LiLaSb2O7 (space group I-4m2)
functional: r²SCAN
E_f: -2.14 eV/atom

GaAlSe3 (space group C2/m)
functional: MACE-MPA-0+D3(BJ) (machine-learned potential)
E_f: -0.68 eV/atom

Fe2CuPt3Ni2 (space group Pmmm)
functional: rVV10
remark: not the ground state; doubtful: it includes the strain energy of another functional's geometry
E_f: -0.07 eV/atom

Li3GdBr6 (space group C2/c)
functional: PBE+U
E_f: -2.00 eV/atom

InC (space group Fm-3m)
functional: rSCAN
E_f: 1.36 eV/atom

GeTe (space group P6_3/mmc)
functional: MACE-MPA-0 (machine-learned potential)
remark: doubtful: it includes the strain energy of another functional's geometry
E_f: -0.07 eV/atom
experimental value: GeTe (R3m): formation enthalpy -0.174 eV/atom

InAl2P3 (space group P3m1)
functional: PBE
E_f: -0.49 eV/atom

Mn3ZnN (space group Pm-3m)
functional: PBE
remark: doubtful: it includes the strain energy of another functional's geometry
E_f: -0.20 eV/atom

HfSSe (space group P3m1), P3m1 order with 38% unlike pairs
functional: PBE+D3(BJ)
E_f: -1.51 eV/atom

Ba2Hf7S16 (space group R-3)
functional: SevenNet-l3i5+D3(BJ) (machine-learned potential)
E_f: -1.75 eV/atom

cubic perovskite ScLaO3
functional: PBE
E_f: -3.31 eV/atom

WSi2C3 (space group P3m1)
functional: SevenNet-l3i5 (machine-learned potential)
E_f: 0.02 eV/atom